First-principles data

CaGaGe3 (P21/m) by r²SCAN => 4p orbital population per Ge atom (occupied states) 3.0, occupied Ge 4p band center relative to the Fermi level -3.35 eV
LaAu₃Zn (Pnma) by r²SCAN => 5d orbital population per La atom (occupied states) 2.4, occupied La 5d band center relative to the Fermi level -3.01 eV, 4f orbital population per La atom (occupied states) 0.2, occupied La 4f band center relative to the Fermi level -2.49 eV, 5d orbital population per Au atom (occupied states) 9.7, occupied Au 5d band center relative to the Fermi level -4.62 eV
La3Ni (Pnma) by r²SCAN => 5d orbital population per La atom (occupied states) 2.3, occupied La 5d band center relative to the Fermi level -1.29 eV, 4f orbital population per La atom (occupied states) 0.1, occupied La 4f band center relative to the Fermi level -1.15 eV, 3d orbital population per Ni atom (occupied states) 8.8, occupied Ni 3d band center relative to the Fermi level -2.00 eV
Gd₂YMg₃Pd₂Au (Amm2) by r²SCAN => 5d orbital population per Gd atom (occupied states) 2.3, occupied Gd 5d band center relative to the Fermi level -1.96 eV, 4f orbital population per Gd atom (occupied states) 7.0, occupied Gd 4f band center relative to the Fermi level -5.61 eV, 4d orbital population per Y atom (occupied states) 2.2, occupied Y 4d band center relative to the Fermi level -1.95 eV
MgZnMoO4 (Imma) by r²SCAN+U => 3d orbital population per Zn atom (occupied states) 9.9, VBM-referenced center of mass of the occupied Zn 3d partial DOS -5.62 eV, 4d orbital population per Mo atom (occupied states) 3.8, VBM-referenced center of mass of the occupied Mo 4d partial DOS -4.08 eV, 2p orbital population per O atom (occupied states) 5.2, VBM-referenced center of mass of the occupied O 2p partial DOS -4.05 eV
Sc4SnCBi (Cmcm) by r²SCAN => 2p orbital population per C atom (occupied states) 3.5, occupied C 2p band center relative to the Fermi level -3.19 eV, 6s orbital population per Bi atom (occupied states) 1.7, occupied Bi 6s band center relative to the Fermi level -11.77 eV, 6p orbital population per Bi atom (occupied states) 4.0, occupied Bi 6p band center relative to the Fermi level -3.29 eV
Rb₄PuO₅ (I4/m) by r²SCAN+U => 2p orbital population per O atom (occupied states) 4.8, VBM-referenced center of mass of the occupied O 2p partial DOS -2.18 eV
Sc2InO (Cmcm) by r²SCAN => 2p orbital population per O atom (occupied states) 4.9, occupied O 2p band center relative to the Fermi level -6.53 eV
Ba₂AgZn₄Si₃ (P-4m2) by r²SCAN => 5p orbital population per Ba atom (occupied states) 6.0, occupied Ba 5p band center relative to the Fermi level -13.54 eV, 4d orbital population per Ag atom (occupied states) 9.9, occupied Ag 4d band center relative to the Fermi level -5.36 eV, 3d orbital population per Zn atom (occupied states) 10, occupied Zn 3d band center relative to the Fermi level -7.63 eV
TlHfTaO₆ (P4₂nm) by r²SCAN => 5d orbital population per Ta atom (occupied states) 2.3, VBM-referenced center of mass of the occupied Ta 5d partial DOS -3.79 eV, 2p orbital population per O atom (occupied states) 4.9, VBM-referenced center of mass of the occupied O 2p partial DOS -2.41 eV
Ta₄SiSb₂ (I4/mcm) by r²SCAN => 5p orbital population per Sb atom (occupied states) 3.5, occupied Sb 5p band center relative to the Fermi level -4.02 eV
V₄NiAuC₂ (P-6m2) by r²SCAN => 3d orbital population per V atom (occupied states) 3.9, occupied V 3d band center relative to the Fermi level -2.61 eV, 3d orbital population per Ni atom (occupied states) 8.8, occupied Ni 3d band center relative to the Fermi level -2.02 eV, 5d orbital population per Au atom (occupied states) 9.6, occupied Au 5d band center relative to the Fermi level -5.07 eV
wurtzite-derived Zn₃MoN₄ by r²SCAN => 3d orbital population per Zn atom (occupied states) 9.9, VBM-referenced center of mass of the occupied Zn 3d partial DOS -5.50 eV, 4d orbital population per Mo atom (occupied states) 3.8, VBM-referenced center of mass of the occupied Mo 4d partial DOS -3.82 eV, 2p orbital population per N atom (occupied states) 4.5, VBM-referenced center of mass of the occupied N 2p partial DOS -2.83 eV
RaICl (Pnma) by r²SCAN+rVV10 => 5p orbital population per I atom (occupied states) 5.8, VBM-referenced center of mass of the occupied I 5p partial DOS -0.90 eV, 3p orbital population per Cl atom (occupied states) 5.8, VBM-referenced center of mass of the occupied Cl 3p partial DOS -2.06 eV
ordered Hf₀.₅Zr₁.₅Sn (P-4m2) by r²SCAN => 5d orbital population per Hf atom (occupied states) 3.1, occupied Hf 5d band center relative to the Fermi level -1.58 eV, 4d orbital population per Zr atom (occupied states) 3.1, occupied Zr 4d band center relative to the Fermi level -1.59 eV, 5s orbital population per Sn atom (occupied states) 1.3, occupied Sn 5s band center relative to the Fermi level -7.94 eV
double perovskite barium magnesium tungstate (Fm-3m) by r²SCAN => 5p orbital population per Ba atom (occupied states) 5.9, VBM-referenced center of mass of the occupied Ba 5p partial DOS -10.23 eV, 5d orbital population per W atom (occupied states) 3.1, VBM-referenced center of mass of the occupied W 5d partial DOS -3.89 eV, 2p orbital population per O atom (occupied states) 5.2, VBM-referenced center of mass of the occupied O 2p partial DOS -1.95 eV